Calculated properties

## Au4Zn3Ga [I4/mmm]
r²SCAN results
unscreened Drude ħω_p: 8.20 eV
minimum unscreened plasma energy over polarizations: 7.30 eV
lowest plasmon energy ħω_pl: 11.63 eV
−Re(ε)/Im(ε) at a wavelength of 633 nm: 0.97
fraction of incident sunlight absorbed by an opaque specimen: 20 %
T_vis of a 10 nm film: 21 %

## niobium gallium carbide MAX phase [P6_3/mmc, no. 194]
r²SCAN results
unscreened Drude ħω_p: 4.57 eV
minimum unscreened plasma energy over polarizations: 2.99 eV
lowest plasmon energy ħω_pl: 19.94 eV
fraction of incident sunlight absorbed by an opaque specimen: 47 %
T_vis of a 10 nm film: 23 %
spectral extent of optical hyperbolicity: 0.00 eV

## Bi4Pd6Ca [P-6m2, no. 187]
r²SCAN results
unscreened Drude ħω_p: 4.02 eV
minimum unscreened plasma energy over polarizations: 3.70 eV
lowest plasmon energy ħω_pl: 11.15 eV
−Re(ε)/Im(ε) at a wavelength of 633 nm: 0.44
fraction of incident sunlight absorbed by an opaque specimen: 38 %
T_vis of a 10 nm film: 36 %

## In3Pd2RhMg3 [P-62m, no. 189]
r²SCAN results
unscreened Drude ħω_p: 5.19 eV
minimum unscreened plasma energy over polarizations: 4.71 eV
lowest plasmon energy ħω_pl: 12.19 eV
−Re(ε)/Im(ε) at a wavelength of 633 nm: 0.72
fraction of incident sunlight absorbed by an opaque specimen: 32 %
T_vis of a 10 nm film: 32 %

## Zr2Se [Pnnm, no. 58]
r²SCAN results
unscreened Drude ħω_p: 2.17 eV
minimum unscreened plasma energy over polarizations: 1.59 eV
lowest plasmon energy ħω_pl: 19.38 eV
fraction of incident sunlight absorbed by an opaque specimen: 45 %
T_vis of a 10 nm film: 24 %
spectral extent of optical hyperbolicity: 0.00 eV

## Pt3Mo [P4/mmm, no. 123]
r²SCAN results
unscreened Drude ħω_p: 7.14 eV
minimum unscreened plasma energy over polarizations: 5.27 eV
−Re(ε)/Im(ε) at a wavelength of 633 nm: 0.49
fraction of incident sunlight absorbed by an opaque specimen: 28 %
T_vis of a 10 nm film: 13 %
spectral extent of optical hyperbolicity: 0.00 eV

## Nb5Cu [P4/mmm]
r²SCAN results
unscreened Drude ħω_p: 5.94 eV
minimum unscreened plasma energy over polarizations: 4.72 eV
lowest plasmon energy ħω_pl: 11.31 eV
−Re(ε)/Im(ε) at a wavelength of 633 nm: 0.36
fraction of incident sunlight absorbed by an opaque specimen: 32 %
T_vis of a 10 nm film: 19 %

## Sc4BS3 [Cmmm, no. 65]
r²SCAN results
unscreened Drude ħω_p: 3.71 eV
minimum unscreened plasma energy over polarizations: 3.57 eV
lowest plasmon energy ħω_pl: 18.92 eV
fraction of incident sunlight absorbed by an opaque specimen: 60 %
T_vis of a 10 nm film: 48 %
spectral extent of optical hyperbolicity: 0.00 eV

## In5Zn2Sr [Immm, no. 71]
r²SCAN results
unscreened Drude ħω_p: 4.85 eV
minimum unscreened plasma energy over polarizations: 4.37 eV
lowest plasmon energy ħω_pl: 11.03 eV
−Re(ε)/Im(ε) at a wavelength of 633 nm: 0.83
fraction of incident sunlight absorbed by an opaque specimen: 24 %
T_vis of a 10 nm film: 14 %

## NiPd4Au [Pmmm]
r²SCAN results
unscreened Drude ħω_p: 5.41 eV
minimum unscreened plasma energy over polarizations: 5.00 eV
−Re(ε)/Im(ε) at a wavelength of 633 nm: 0.59
fraction of incident sunlight absorbed by an opaque specimen: 30 %
T_vis of a 10 nm film: 24 %
spectral extent of optical hyperbolicity: 0.00 eV

## Mo8W3Ta [Immm, no. 71]
r²SCAN results
unscreened Drude ħω_p: 7.25 eV
lowest plasmon energy ħω_pl: 10.85 eV
−Re(ε)/Im(ε) at a wavelength of 633 nm: 0.02
fraction of incident sunlight absorbed by an opaque specimen: 35 %
T_vis of a 10 nm film: 16 %
spectral extent of optical hyperbolicity: 0.00 eV

## Ru4Cu3O12 [Im-3, no. 204]
r2SCAN+U results
unscreened Drude ħω_p: 3.04 eV
lowest plasmon energy ħω_pl: 1.05 eV
energy width of the transparent range above the plasmon: 0.00 eV
fraction of incident sunlight absorbed by an opaque specimen: 66 %
T_vis of a 10 nm film: 48 %
⟨ε_2^inter⟩ (800–2500 nm): 3.4

## Co3ZrHf2 [Cmmm, no. 65]
r²SCAN results
unscreened Drude ħω_p: 4.56 eV
minimum unscreened plasma energy over polarizations: 4.34 eV
lowest plasmon energy ħω_pl: 15.78 eV
fraction of incident sunlight absorbed by an opaque specimen: 50 %
T_vis of a 10 nm film: 28 %
spectral extent of optical hyperbolicity: 0.00 eV

## CuRhLa [Imma, no. 74]
r²SCAN results
unscreened Drude ħω_p: 3.27 eV
minimum unscreened plasma energy over polarizations: 3.12 eV
lowest plasmon energy ħω_pl: 11.98 eV
fraction of incident sunlight absorbed by an opaque specimen: 42 %
T_vis of a 10 nm film: 19 %
spectral extent of optical hyperbolicity: 0.00 eV

## Zn3Pd2 [R-3m, no. 166]
r²SCAN results
unscreened Drude ħω_p: 6.58 eV
minimum unscreened plasma energy over polarizations: 4.91 eV
lowest plasmon energy ħω_pl: 12.91 eV
−Re(ε)/Im(ε) at a wavelength of 633 nm: 0.77
fraction of incident sunlight absorbed by an opaque specimen: 32 %
T_vis of a 10 nm film: 34 %

## Sc4Cd3Al [P4/mmm]
r²SCAN results
unscreened Drude ħω_p: 3.41 eV
minimum unscreened plasma energy over polarizations: 2.75 eV
lowest plasmon energy ħω_pl: 12.62 eV
−Re(ε)/Im(ε) at a wavelength of 633 nm: 0.15
fraction of incident sunlight absorbed by an opaque specimen: 47 %
T_vis of a 10 nm film: 30 %